First-principles data

Compound & Method & Minimum distance across the interface d_min [Å] & Interface dipole barrier [eV] \\
\hline
PtIn2(111) on InSe(0001) (P63/mmc) & r2SCAN+rVV10 & 3.01 & -0.145 \\
Au(100) on CaTe(100) & r2SCAN+rVV10 & 2.87 & 1.58 \\